DFT-r2SCAN gives LaCeN2 (space group R-3m) a bulk modulus of 120 GPa.
DFT-r2SCAN predicts that Ta3Zn (space group Fm-3m) has a bulk modulus of 183 GPa.